Relaxed structures from a DFT study of an extra B atom in amorphous TiSi

They can include metastable forms, forms that only their symmetry keeps from distorting, and reference structures, such as a clean host or a free molecule. Many lattices were held, and may come from another functional. Learned potentials proposed many of the starting structures, and made any amorphous part.

A cell of the glass with one added B atom (1 B, 54 Si and 54 Ti atoms), relaxed in r2SCAN:
109
Lattice="11.8635 -0.1033 0.1679 -0.1041 11.6021 0.0226 0.1663 0.0246 11.7166" pbc="T T T"
Si 1.346 7.724 0.133
Ti 10.573 7.376 0.209
Ti 3.105 9.665 0.28
Si 2.846 4.681 0.696
Ti 0.99 3.054 0.779
Si 10.24 9.767 0.849
Ti 9.262 2.862 0.936
Si 10.988 4.839 0.886
Ti 6.382 2.035 1.085
Si 4.456 0.139 1.242
Si 8.612 5.441 1.234
Ti 1.788 0.253 1.341
Si 5.254 4.656 1.274
Si 6.551 10.592 1.306
Ti 8.035 8.179 1.715
Ti 8.932 -0.026 1.896
Si 2.779 7.811 2.032
Ti 0.622 9.2 2.039
Si 11.122 1.651 2.051
Ti 3.839 2.532 2.102
Ti 0.84 6.213 2.168
Ti 5.157 8.494 2.439
Si 6.407 6.194 2.679
Si 1.924 4.015 2.908
Si 10.023 6.644 2.881
Si 3.028 10.032 2.867
Si 11.39 11.199 2.898
Ti 3.781 5.777 3.134
Si 7.976 1.931 3.158
Ti 11.228 3.973 3.356
Ti 5.945 0.273 3.506
Ti 9.75 9.453 3.504
Ti 1.14 1.791 3.695
Si 5.839 2.962 3.741
Ti 8.254 4.427 3.687
Si 7.078 9.594 3.664
Si 3.367 0.692 3.971
Si 0.041 8.049 4.133
Ti 10.257 1.329 4.392
Ti 7.913 7.262 4.545
Ti 2.55 8.014 4.573
Ti 1.16 10.531 4.622
Si 8.23 11.402 4.623
Si 1.34 5.55 4.708
Si 5.241 7.64 4.92
Ti 3.199 3.479 4.995
Ti 4.354 10.113 5.077
Ti 5.922 5.002 5.25
Ti 10.634 5.907 5.361
Si 9.803 3.542 5.48
Si 9.961 8.417 5.638
Si 3.608 5.949 5.702
Ti 7.626 2.016 5.79
Si 0.209 0.894 5.921
Ti 0.335 3.407 6.042
Si 5.697 0.393 6.209
Si 8.219 5.249 6.204
Si 5.109 2.676 6.304
Ti 7.098 9.628 6.321
Ti 2.726 0.745 6.558
Ti 10.01 10.729 6.602
Ti 0.323 8.185 6.72
Si 2.508 9.662 6.752
Si 9.925 1.642 7.045
Si 6.637 7.03 6.95
Ti 1.684 5.668 7.347
Ti 4.155 7.859 7.44
Si 0.539 10.638 7.443
Si 2.545 3.137 7.472
Ti 9.187 7.275 7.557
Si 10.116 4.896 7.729
Ti 4.616 4.748 7.758
Si 4.963 10.53 7.999
Si 6.664 3.123 8.155
Ti 7.359 0.363 8.41
Si 8.658 9.716 8.416
Ti 0.129 1.341 8.47
Si 0.219 4.001 8.57
Ti 4.551 1.629 8.671
B 2.363 1.55 8.768
Ti 7.569 5.413 8.841
Ti 6.597 8.633 9.048
Si 11.359 6.925 9.087
Si 9.734 0.104 9.223
Ti 2.48 10.94 9.228
Ti 9.186 2.689 9.28
Si 3.133 6.086 9.345
Ti 1.691 8.286 9.357
Si 5.398 6.517 9.484
Ti 10.976 9.558 9.53
Si 4.147 8.947 9.802
Ti 2.563 3.598 9.934
Si 8.917 7.621 10.045
Si 6.489 1.954 10.233
Ti 9.846 5.177 10.37
Ti 5.206 4.167 10.522
Si 1.517 1.311 10.648
Ti 0.956 5.603 10.639
Ti 5.464 11.168 10.556
Si 11.412 3.037 10.754
Ti 8.314 9.885 11.049
Si 8.309 0.847 11.186
Si 4.123 1.76 11.24
Si 7.692 4.016 11.162
Si 0.827 10.129 11.25
Ti 10.96 0.548 11.41
Ti 6.979 6.568 11.512
Si 5.889 8.838 11.63
Ti 3.976 6.875 11.669

A cell of the glass with one added B atom (1 B, 54 Si and 54 Ti atoms), relaxed in r2SCAN:
109
Lattice="11.8635 -0.1033 0.1679 -0.1041 11.6021 0.0226 0.1663 0.0246 11.7166" pbc="T T T"
Si 1.31 7.806 0.134
Ti 10.525 7.356 0.32
Ti 3.126 9.69 0.3
Si 2.776 4.719 0.746
Ti 6.286 2.005 0.909
Ti 9.237 2.888 0.926
Ti 0.907 3.096 0.933
Si 10.201 9.753 0.948
Si 4.339 0.263 0.991
Si 10.974 4.861 0.955
Si 5.194 4.661 1.155
Si 8.599 5.453 1.251
Si 6.422 10.63 1.27
Ti 1.744 0.254 1.541
Ti 8.014 8.18 1.741
Ti 8.821 -0.035 1.933
Ti 3.725 2.542 1.935
Si 2.773 7.808 2.044
Si 11.02 1.683 2.147
Ti 0.612 9.233 2.065
Ti 0.844 6.218 2.208
Ti 5.168 8.46 2.453
Si 6.421 6.141 2.621
Si 10.016 6.662 2.923
Si 3.059 10.008 2.906
Si 11.292 11.202 2.914
Si 7.887 2.039 3.045
Si 1.942 3.998 3.045
Ti 3.794 5.75 3.147
Ti 5.886 0.366 3.405
Ti 11.222 3.988 3.429
Si 5.718 3.129 3.521
Ti 9.675 9.48 3.6
Si 7.052 9.627 3.641
Ti 8.287 4.476 3.688
Si 3.21 0.661 3.837
Ti 1.022 1.801 3.781
Si 0.006 8.069 4.157
Ti 10.119 1.342 4.44
Ti 7.875 7.233 4.562
Ti 2.539 8.026 4.601
Ti 1.104 10.539 4.619
Si 8.174 11.4 4.726
Si 1.341 5.527 4.766
Si 5.283 7.824 5.013
Ti 3.275 3.5 5.219
Ti 5.91 5.117 5.156
Ti 4.332 10.297 5.202
Si 4.805 1.516 5.405
Ti 10.645 5.923 5.382
Si 9.775 3.554 5.522
Ti 7.413 2.297 5.633
Si 3.587 6.011 5.721
Si 9.905 8.376 5.69
Si 6.41 0.03 6.124
Si 11.93 0.754 6.129
Ti 0.249 3.375 6.155
Si 8.224 5.226 6.25
Ti 2.505 0.753 6.42
B 5.466 3.232 6.355
Ti 7.289 9.35 6.384
Ti 10.092 10.616 6.745
Ti 0.276 8.196 6.78
Si 2.478 9.63 6.777
Si 6.603 6.921 7.022
Si 9.795 1.528 7.082
Ti 1.65 5.688 7.363
Ti 4.177 7.878 7.471
Si 2.406 3.008 7.592
Ti 9.204 7.25 7.633
Si 0.614 10.643 7.617
Ti 4.534 4.737 7.704
Si 10.293 4.952 7.77
Ti 4.788 1.64 7.969
Si 6.743 3.301 7.998
Si 5.191 10.479 7.966
Ti 7.573 0.338 8.341
Ti 0.216 1.382 8.542
Si 8.741 9.644 8.545
Si 0.332 3.964 8.667
Ti 7.634 5.451 8.933
Ti 6.651 8.57 9.085
Si 11.424 6.951 9.206
Ti 2.719 11.305 9.186
Si 9.851 0.095 9.289
Ti 9.359 2.727 9.309
Ti 1.751 8.446 9.342
Si 3.118 6.026 9.375
Si 5.384 6.486 9.46
Ti 11.012 9.537 9.676
Si 4.174 9.106 9.759
Si 6.53 1.969 9.98
Ti 2.543 3.493 10.043
Si 8.925 7.61 10.128
Ti 5.224 4.131 10.421
Ti 9.872 5.186 10.437
Ti 5.614 11.196 10.464
Si 4.199 1.651 10.688
Ti 0.987 5.61 10.73
Si 1.52 1.277 10.836
Si 11.469 3.035 10.837
Si 8.316 0.895 11.131
Si 7.69 4.005 11.149
Ti 8.319 9.909 11.111
Si 0.953 10.34 11.214
Ti 10.938 0.548 11.545
Ti 6.933 6.558 11.538
Ti 3.946 6.907 11.642
Si 5.877 8.844 11.633

A cell of the glass with one added B atom (1 B, 54 Si and 54 Ti atoms), relaxed in r2SCAN:
109
Lattice="11.635 0.0696 -0.0182 0.0694 11.7844 0.1987 -0.0184 0.195 11.8567" pbc="T T T"
B 10.983 6.22 0.237
Si 9.592 2.212 0.357
Ti 9.017 4.749 0.539
Si 6.265 4.863 0.551
Ti 2.356 8.94 0.674
Ti 1.865 6.027 0.886
Si 7.602 6.787 0.892
Ti 4.922 7.171 0.875
Si 11.602 8.062 0.852
Si 4.672 1.4 1.04
Ti 2.276 2.189 1.146
Ti 7.095 2.283 1.065
Ti 7.141 9.25 1.098
Si 9.72 9.761 1.254
Si 4.683 9.868 1.284
Si 1.294 11.517 1.365
Si 8.003 11.537 1.621
Si 11.499 2.617 1.836
Si 11.242 5.059 1.844
Ti 10.389 0.294 1.941
Ti 4.491 3.893 2.055
Ti 9.619 7.3 2.351
Ti 0.322 9.65 2.706
Si 8.561 3.21 3.02
Ti 7.207 5.281 2.96
Ti 3.033 10.794 3.03
Ti 5.897 11.538 3.007
Si 3.77 1.396 3.189
Si 2.704 5.288 3.168
Si 2.518 8.157 3.167
Si 4.739 6.461 3.327
Si 7.312 7.805 3.43
Si 8.194 0.847 3.523
Ti 1.096 0.978 3.619
Ti 0.426 6.685 3.673
Ti 8.685 10.02 3.676
Ti 0.824 3.865 3.804
Ti 4.968 8.884 3.837
Ti 6.125 2.378 3.933
Si 9.966 5.051 3.957
Ti 10.378 2.279 4.535
Si 10.656 8.664 4.493
Si 5.419 4.605 4.59
Si 11.068 11.074 4.611
Ti 3.23 3.127 4.815
Ti 2.627 6.462 5.32
Ti 1.689 9.53 5.349
Ti 9.02 6.973 5.406
Ti 7.965 4.321 5.507
Si 2.455 0.309 5.638
Ti 5.917 6.889 5.596
Si 7.237 9.029 5.57
Si 4.424 10.627 5.573
Si 9.276 0.303 5.699
Si 4.719 1.254 5.735
Ti 6.889 11.51 5.661
Si 0.958 2.417 5.931
Si 7.4 2.054 6.133
Si 0.169 7.394 6.208
Ti 11.218 4.884 6.279
Si 4.016 8.444 6.592
Ti 9.559 9.72 6.69
Ti 0.068 0.125 6.784
Ti 4.971 3.663 6.886
Si 2.238 4.279 6.956
Si 9.67 2.764 7.13
Si 4.039 6.011 7.313
Si 6.768 5.621 7.463
Ti 2.974 1.794 7.832
Si 9.135 5.176 7.769
Si 7.701 7.939 7.768
Si 0.354 9.406 7.838
Ti 5.982 10.02 7.771
Si 5.846 1.265 7.869
Ti 2.904 10.515 7.897
Ti 8.326 0.233 8.071
Ti 2.084 7.545 8.092
Ti 7.345 3.323 8.283
Ti 10.273 7.489 8.314
Ti 0.451 2.861 8.493
Si 0.413 5.412 8.773
Ti 5.265 7.432 8.902
Si 10.606 0.736 9.143
Si 1.26 0.268 9.187
Si 9.63 9.908 9.297
Si 5.451 4.834 9.373
Ti 2.905 4.963 9.379
Si 4.613 11.762 9.44
Ti 9.61 3.168 9.78
Ti 7.76 6.044 9.829
Si 7.277 1.566 10.087
Si 2.1 9.515 10.054
Si 7.292 10.238 10.112
Si 2.24 2.521 10.326
Si 10.188 5.838 10.299
Ti 4.842 2.504 10.418
Ti 0.58 7.402 10.434
Ti 4.693 9.539 10.631
Si 7.246 3.802 10.744
Si 3.165 7.35 10.677
Si 6.738 8.052 10.818
Ti 9.36 8.181 11.224
Ti 9.087 11.78 11.207
Ti 0.096 1.464 11.302
Ti 0.406 4.244 11.312
Ti 11.601 10.525 11.353
Ti 3.058 11.816 11.429
Si 3.279 4.391 11.713
Ti 6.058 11.804 11.766

A cell of the glass with one added B atom (1 B, 54 Si and 54 Ti atoms), relaxed in r2SCAN:
109
Lattice="11.635 0.0696 -0.0182 0.0694 11.7844 0.1987 -0.0184 0.195 11.8567" pbc="T T T"
Si 9.954 2.38 0.456
Ti 8.97 4.685 0.576
Si 6.302 4.812 0.715
Ti 2.403 8.927 0.743
Ti 2.575 2.86 0.786
Si 11.168 5.918 0.776
Si 7.622 6.773 0.908
Ti 4.983 7.183 0.934
Ti 7.347 2.217 1.013
Si 11.639 8.123 0.951
Si 4.844 1.672 1.103
Ti 7.163 9.244 1.113
Ti 2.157 5.94 1.176
Si 9.73 9.788 1.289
Si 4.701 9.913 1.304
Si 0.433 1.989 1.45
Si 1.328 11.516 1.374
Si 8.006 11.514 1.657
Ti 10.376 0.339 1.97
Ti 4.394 4.095 2.328
Ti 9.583 7.399 2.424
Ti 11.213 4.025 2.485
Ti 0.306 9.697 2.763
Si 8.675 3.294 3.026
Ti 7.126 5.361 3.046
Ti 5.859 11.616 3.006
Si 3.681 1.451 3.116
Ti 3.038 10.714 3.145
Si 2.489 8.13 3.2
Si 1.908 4.559 3.296
Si 4.536 6.486 3.294
Si 8.208 0.894 3.534
Si 7.316 7.859 3.501
Ti 1.127 1.013 3.645
Ti 0.353 6.716 3.585
Ti 8.685 10.048 3.731
Ti 5.005 8.89 3.785
Ti 6.131 2.446 3.908
Si 9.73 5.265 4.008
B 0.793 3.218 4.325
Si 10.673 8.681 4.555
Si 11.052 11.113 4.633
Ti 10.364 2.367 4.705
Si 5.274 4.663 4.653
Ti 3.125 3.085 4.911
Ti 2.778 6.221 5.162
Ti 1.646 9.478 5.367
Ti 8.968 7.065 5.516
Si 2.47 0.215 5.639
Ti 7.903 4.35 5.554
Ti 5.893 6.914 5.639
Si 7.223 9.063 5.618
Si 4.448 10.584 5.611
Si 9.257 0.314 5.726
Si 4.734 1.265 5.676
Ti 6.873 11.533 5.657
Si 0.987 2.294 6.063
Ti 11.336 4.806 6.137
Si 7.376 2.064 6.154
Si 0.205 7.305 6.191
Si 3.965 8.362 6.61
Ti 9.548 9.739 6.734
Ti 4.97 3.669 6.947
Ti 0.144 11.814 6.973
Si 2.263 4.28 7.096
Si 9.607 2.799 7.178
Si 3.982 6.001 7.39
Si 6.843 5.667 7.482
Ti 2.982 1.731 7.77
Si 9.236 5.132 7.801
Si 7.715 7.981 7.82
Si 0.361 9.35 7.798
Ti 5.977 9.995 7.774
Si 5.807 1.281 7.871
Ti 2.894 10.408 7.908
Ti 2.068 7.509 8.206
Ti 7.311 3.345 8.304
Ti 8.308 11.949 8.287
Ti 10.32 7.475 8.383
Ti 0.364 2.806 8.473
Si 0.446 5.37 8.781
Ti 5.296 7.439 8.91
Si 10.549 0.639 9.073
Si 9.601 9.887 9.339
Si 1.313 11.889 9.326
Si 5.459 4.861 9.362
Si 4.609 11.712 9.426
Ti 2.877 4.861 9.571
Ti 7.819 6.034 9.838
Ti 9.528 3.05 9.859
Si 7.287 1.567 10.113
Si 2.098 9.429 10.104
Si 2.257 2.403 10.175
Si 7.248 10.268 10.163
Si 10.224 5.773 10.342
Ti 4.853 2.479 10.371
Ti 0.668 7.261 10.573
Ti 4.708 9.506 10.669
Si 7.207 3.823 10.765
Si 3.227 7.286 10.799
Si 6.777 8.043 10.834
Ti 0.164 1.29 11.086
Ti 0.359 4.068 11.219
Ti 9.1 11.775 11.233
Ti 9.404 8.164 11.281
Ti 11.613 10.455 11.37
Ti 3.054 11.762 11.395
Si 4.041 4.997 11.741
Ti 6.034 11.854 11.811

A cell of the glass with one added B atom (1 B, 54 Si and 54 Ti atoms), relaxed in r2SCAN:
109
Lattice="11.7049 -0.2435 0.2942 -0.2384 11.8014 0.0396 0.2898 0.0409 11.7197" pbc="T T T"
Ti 4.795 0.99 0.24
Ti 4.227 3.975 0.449
B 9.313 9.7 0.429
Si 8.815 2.542 0.541
Ti 10.341 4.677 0.712
Si 11.437 2.39 0.852
Si 5.314 6.337 0.855
Si 3.161 10.669 0.943
Ti 9.955 0.257 1.005
Si 0.615 6.3 1.092
Ti 10.137 7.666 1.173
Ti 1.461 0.315 1.437
Ti 7.267 4.819 1.415
Si 2.963 5.962 1.419
Si 5.642 10.427 1.477
Ti 4.075 8.385 1.559
Ti 1.247 8.854 1.815
Si 5.825 2.57 2.034
Si 10.79 10.015 2.022
Si 3.379 2.123 2.122
Ti 7.45 0.568 2.204
Ti 1.362 3.732 2.222
Si 6.749 7.651 2.264
Ti 8.222 9.771 2.451
Ti 9.475 2.797 2.97
Ti 4.85 0.395 3.203
Ti 8.771 6.292 3.338
Si 11.581 1.282 3.374
Si 10.946 4.889 3.356
Ti 4.982 6.245 3.404
Si 2.85 10.288 3.427
Si 11.283 7.271 3.529
Ti 1.642 6.082 3.619
Si 9.537 -0.067 3.736
Si 0.512 10.951 3.66
Ti 5.476 9.279 3.808
Ti 4.454 3.455 4.003
Si 6.919 4.563 4.002
Si 3.263 8.002 4.035
Ti 2.282 1.231 4.296
Si 6.765 1.966 4.267
Si 7.754 8.33 4.475
Ti 10.164 9.265 4.508
Si 6.685 11.287 4.798
Si 2.159 3.936 5
Ti 1.131 8.81 5.017
Si 9.114 4.36 5.132
Ti 11.433 3.125 5.192
Si 4.733 1.459 5.687
Ti 8.949 1.698 5.7
Si 5.093 5.158 5.675
Si 4.923 7.629 5.799
Ti 4.115 10.589 5.757
Ti 11.249 0.041 5.864
Ti 7.454 6.24 5.939
Ti 10.809 6.374 5.858
Ti 2.796 6.278 6.025
Ti 6.659 3.329 6.339
Si 8.736 10.646 6.386
Si 1.507 2.028 6.524
Si 1.527 10.877 6.524
Si 9.033 8.197 6.59
Ti 6.62 9.146 6.666
Ti 6.916 0.443 7.246
Ti 3.612 3.603 7.259
Si 10.954 2.122 7.444
Ti 0.828 4.617 7.353
Si 1.063 7.689 7.356
Ti 9.798 4.382 7.544
Ti 3.492 0.622 7.769
Ti 5.233 6.129 7.934
Si 9.576 0.232 8.141
Ti 3.508 8.498 8.148
Ti 10.763 9.446 8.138
Si 8.353 2.419 8.18
Si 7.413 4.872 8.176
Si 5.107 10.421 8.178
Ti 0.517 0.29 8.408
Si 10.756 6.613 8.493
Si 2.643 6.045 8.607
Ti 8.286 7.145 8.728
Si 1.623 2.469 8.907
Si 1.497 9.858 8.872
Ti 6.032 2.96 9.12
Ti 7.774 10.064 9.15
Si 5.959 8.126 9.296
Si 5.576 0.456 9.532
Si 4.245 4.658 9.71
Si 3.816 2.251 9.799
Si 11.128 4.833 9.919
Ti 10.735 2.272 10.048
Ti 8.685 4.029 10.24
Ti 0.762 7.379 10.157
Ti 8.061 1.018 10.321
Si 9.935 11.199 10.306
Si 9.803 8.492 10.408
Ti 2.677 11.667 10.395
Ti 6.526 5.592 10.45
Ti 1.726 4.5 10.665
Ti 3.938 6.957 10.716
Ti 5.084 10.012 10.818
Si 0.591 0.783 10.863
Si 2.641 9.088 10.982
Ti 0.138 10.06 11.021
Si 8.949 6.288 11.3
Si 6.78 3.004 11.497
Ti 7.305 8.301 11.569
Si 2.555 2.299 11.771
Si 7.816 10.799 11.786

A cell of the glass with one added B atom (1 B, 54 Si and 54 Ti atoms), relaxed in r2SCAN:
109
Lattice="11.7049 -0.2435 0.2942 -0.2384 11.8014 0.0396 0.2898 0.0409 11.7197" pbc="T T T"
Si 2.216 2.17 0.079
Ti 4.666 0.964 0.166
Si 8.243 6.149 0.345
Ti 4.14 3.901 0.358
Si 8.836 2.454 0.51
Ti 10.32 4.699 0.559
Si 11.364 2.421 0.795
Si 0.811 6.1 0.767
Si 3.181 10.571 0.92
Ti 10.438 7.542 1.039
Si 5.455 6.091 1.1
Ti 10.097 0.242 1.195
Ti 4.393 8.324 1.306
Si 5.662 10.501 1.421
Ti 1.581 8.456 1.539
Ti 1.542 0.159 1.615
Si 3.076 5.98 1.607
Ti 7.215 4.287 1.655
Si 5.648 2.425 1.924
Ti 1.345 3.702 2.108
Si 6.813 7.966 2.128
Ti 8.64 9.629 2.081
Ti 7.522 0.566 2.195
Si 3.313 2.101 2.164
Si 11.117 9.839 2.282
Ti 9.565 2.696 2.917
Ti 8.799 6.323 3.078
Ti 4.846 0.391 3.19
Si 10.938 4.899 3.172
Si 11.33 7.411 3.446
Si 2.768 10.339 3.407
Si 11.532 1.112 3.462
Si 3.269 7.758 3.526
Ti 1.515 5.937 3.63
Ti 5.518 6.655 3.734
Ti 5.402 9.501 3.721
Si 9.258 11.51 3.85
Ti 4.561 3.567 3.924
Si 0.469 10.791 3.958
Si 6.879 2.19 4.071
Si 7.038 4.675 4.101
Ti 2.269 1.16 4.322
Si 7.66 8.367 4.272
Si 2.226 3.843 4.902
Ti 10.01 9.046 4.944
Si 6.652 11.47 4.865
Si 9.245 4.337 5.042
Ti 11.479 3.108 5.104
Ti 1.489 8.672 5.066
Si 4.841 1.576 5.636
Ti 11.125 6.158 5.63
Ti 8.938 1.63 5.67
Si 5.279 5.161 5.681
Si 4.283 8.212 5.713
Ti 4.085 10.828 5.732
Ti 2.935 6.142 5.862
Ti 7.785 6.276 5.927
Ti 11.176 0.005 5.989
Ti 6.824 3.361 6.354
Ti 6.523 9.135 6.422
Si 1.498 2.048 6.494
Si 1.571 10.974 6.518
Si 8.664 10.466 6.619
Ti 3.676 3.642 7.194
Si 1.078 7.386 7.239
Si 9.667 7.457 7.228
Ti 6.907 0.528 7.281
Ti 0.877 4.608 7.316
Si 10.937 2.164 7.41
Ti 9.839 4.487 7.496
Ti 3.531 0.751 7.733
Ti 5.22 6.249 7.825
Ti 3.294 8.586 8.077
Si 5.047 10.469 8.105
Si 9.544 0.249 8.172
Si 8.428 2.48 8.211
Si 7.505 5.043 8.27
B 11.121 6.309 8.258
Si 7.463 7.55 8.257
Ti 0.483 0.313 8.411
Ti 10.577 9.551 8.438
Si 2.7 6.032 8.514
Si 1.628 2.447 8.861
Si 1.319 9.847 8.936
Ti 6.062 3.027 9.071
Ti 7.657 10.092 9.149
Si 5.522 8.23 9.318
Si 5.555 0.531 9.471
Si 4.296 4.714 9.642
Ti 9.38 6.795 9.741
Si 3.789 2.357 9.818
Si 11.097 4.899 9.755
Ti 10.755 2.335 10.011
Ti 0.808 7.293 9.993
Ti 8.037 1.042 10.274
Ti 8.664 4.083 10.324
Ti 2.656 11.661 10.335
Si 9.987 11.355 10.371
Ti 1.721 4.418 10.508
Ti 6.504 5.685 10.483
Ti 3.862 6.858 10.829
Si 2.674 9.085 10.801
Ti 5.106 10.16 10.772
Si 0.625 0.81 10.916
Si 9.562 9.03 10.934
Ti 0.198 10.127 11.213
Ti 7.132 8.332 11.397
Si 6.731 2.914 11.472
Si 7.841 10.798 11.725
